Within r2SCAN+rVV10, LaAg(IO3)4 (Cc, No. 9) is found to have a net magnetization of 0.00 Bohr magnetons per atom. Within r2SCAN+rVV10, CsPb2ClF4 (R-3m) is found to have a net magnetization of 0.00 Bohr magnetons per atom. Within r2SCAN, RbNaCu2Br4 (I222, No. 23) is found to have a net magnetization of 0.00 Bohr magnetons per atom. Within r2SCAN+rVV10, Sn2GeBr6 (C2/m, No. 12) is found to have a net magnetization of 0.00 Bohr magnetons per atom. Within r2SCAN+rVV10, In3TaSe4 (I-43m, No. 217) is found to have a net magnetization of 0.00 Bohr magnetons per atom. Within r2SCAN+rVV10, CuScS2 (Pnma, No. 62) is found to have a net magnetization of 0.00 Bohr magnetons per atom. Within r2SCAN, Pd2GaSb (Pmn21, No. 31) is found to have a net magnetization of 0.00 Bohr magnetons per atom. Na2Ti6O13 (C2/m, No. 12) was studied in HSE06, where its net magnetization equals 0.00 Bohr magnetons per atom. Within r2SCAN, Na2UTiO6 (P21/c, No. 14) is found to have a net magnetization of 0.00 Bohr magnetons per atom. Within r2SCAN+rVV10, AgCuSb2S4 (Pmn21, No. 31) is found to have a net magnetization of 0.00 Bohr magnetons per atom. Within r2SCAN+rVV10, Pb4Te3Se (Pm-3m) is found to have a net magnetization of 0.00 Bohr magnetons per atom. Within r2SCAN, C15 TiCo2 (Fd-3m, No. 227) is found to have a net magnetization of 0.69 Bohr magnetons per atom. Cd3Se2Br2 (Pmc21, No. 26) was studied in r2SCAN+rVV10, where its net magnetization equals 0.00 Bohr magnetons per atom. Within rev-vdW-DF2, Y2PBr2 (P-3m1, No. 164) is found to have a net magnetization of 0.00 Bohr magnetons per atom. LiSc3C4 (Immm, No. 71) was studied in r2SCAN, where its net magnetization equals 0.00 Bohr magnetons per atom. Within HSE06+D3, RbNaTe (P4/nmm, No. 129) is found to have a net magnetization of 0.00 Bohr magnetons per atom. Ca3Cd3H2 (P4mm, No. 99) was studied in r2SCAN, where its net magnetization equals 0.00 Bohr magnetons per atom. Within r2SCAN, Hf2OsSi2 (P4/mbm, No. 127) is found to have a net magnetization of 0.00 Bohr magnetons per atom. KInSbH (P3m1, No. 156) was studied in r2SCAN, where its net magnetization equals 0.00 Bohr magnetons per atom. Within PBEsol, Li2CaPd2 (I4/mmm, No. 139) is found to have a net magnetization of 0.00 Bohr magnetons per atom. Sc3HfSe5 (Cm) was studied in r2SCAN+rVV10, where its net magnetization equals 0.00 Bohr magnetons per atom. Within r2SCAN+rVV10, NaLuO2 (R-3m, No. 166) is found to have a net magnetization of 0.00 Bohr magnetons per atom. Within r2SCAN, BiNi3Se6 (R-3, No. 148) is found to have a net magnetization of 0.00 Bohr magnetons per atom. Within r2SCAN, LiIr2Zn (Fm-3m) is found to have a net magnetization of 0.00 Bohr magnetons per atom.